Cs2H2S3O11 (C2) by HSE06 => computed electronic band gap 7.29 eV
RbNdSe2 (R-3m) by r2SCAN+rVV10 => ρ_calc 4.98 g/cc, energy relative to competing phases -159 meV/atom
BaTaO2F3 (P21) by r2SCAN+rVV10 => net magnetization 0.00 Bohr magnetons per atom
ordered Cs0.25K0.75F (R-3m) by HSE06 => computed electronic band gap 7.83 eV